Compound  Case  Functional  Remark  Result
TiO2 in its rutile form  (111) epilayer with +1% strain along both in-plane directions, space group C2/c, axes as in undistorted rutile, ordered a ≤ b  PBEsol on r2SCAN+rVV10 geometries  not checked against measurements; its symmetry isn't settled  avg. Ti Born effective charge (BEC, aa component) 6.12 e; average Ti Born charge Z* parallel to b 6.12 e; mean titanium Born dynamical charge along c 7.63 e; avg. O Born effective charge (BEC, aa component) -3.06 e; average O Born charge Z* parallel to b -3.06 e; mean oxygen Born dynamical charge along c -3.82 e
perovskite superlattice with SrTiO3 and CaZrO3 layered parallel to the (001) plane  1 and 1 cation planes in turn, stress-free, space group Pc, pseudocubic axes a ≤ b  PBEsol on r2SCAN+rVV10 geometries  not checked against measurements  avg. Ti Born effective charge (BEC, aa component) 5.91 e; average Ti Born charge Z* parallel to b 5.91 e; mean titanium Born dynamical charge along c 5.90 e; avg. Zr Born effective charge (BEC, aa component) 5.92 e; average Zr Born charge Z* parallel to b 5.92 e; mean zirconium Born dynamical charge along c 6.31 e
rutile TiO2 with 2 Ga for Ti and 2 Sb for Ti in 8 formula units  lowest arrangement found, stress-free, space group Cmmm, the ideal rutile cell's axes a ≤ b  PBEsol on r2SCAN+rVV10 geometries  not checked against measurements  avg. Ti Born effective charge (BEC, aa component) 4.92 e; average Ti Born charge Z* parallel to b 4.92 e; mean titanium Born dynamical charge along c 7.41 e; avg. Ga Born effective charge (BEC, aa component) 4.00 e; average Ga Born charge Z* parallel to b 4.00 e; mean gallium Born dynamical charge along c 3.59 e
8-formula-unit anatase TiO2 cell containing 1 substitutional Sc_Ti and 1 interstitial H_i  energetically most favorable arrangement found, no external stress, Cm space group, axes of the anatase parent cell with a ≤ b  PBEsol on r2SCAN+rVV10 geometries  not checked against measurements  avg. Ti Born effective charge (BEC, aa component) 6.42 e; average Ti Born charge Z* parallel to b 6.06 e; mean titanium Born dynamical charge along c 5.53 e; avg. Sc Born effective charge (BEC, aa component) 4.62 e; average Sc Born charge Z* parallel to b 3.95 e; mean scandium Born dynamical charge along c 4.13 e